Computed values

The (110) surface of potarite (PdHg) (P4/mmm) (12.7 Å film) was studied in DFT-PBE, where its density of states within about 0.2 eV of the Fermi level equals 0.278 states/eV per atom.